Calculated properties

Crystal & Symmetry & Case & Functional & Density of electronic states g(E) within roughly 0.4 eV on either side of the Fermi level [states/eV per atom] \\
\hline
Si2GeSn & R-3m & Sb substituting for Si (next to 3 Ge and 1 Sn), 1 in 16 & DFT (r2SCAN) & 0.162 \\
Cu4Ge2SeSTe4 & Cm & - & optPBE-vdW & 0.310 \\
Ti5Mo3Al4N4 & P3m1 & Ga substituting for Al (site 3 of 4), 8.33% Ga & TASK & 0.479 \\
monoclinic Zr2TiRuN4 & P21/m & - & DFT (r2SCAN) & 0.246 \\
Mg9LaSc2 & C2/m & - & hybrid DFT (HSE06) & 0.677 \\
CaScZn$_{4}$ & F-43m & Zr-on-Sc substitution (Zr$_{Sc}$), on 1 of 4 sublattice sites & r2SCAN+D3(BJ)+SOC & 0.494 \\
Ca$_{2}$Cu$_{4}$SiGe & P-3m1 & - & DFT-PBEsol & 0.381 \\
Ca$_{6}$AuZn$_{5}$ & C2/m & In-on-Zn substitution (In$_{Zn}$) (next to 8 Ca), on 1 of 15 sublattice sites & hybrid DFT (HSE06) & 0.506 \\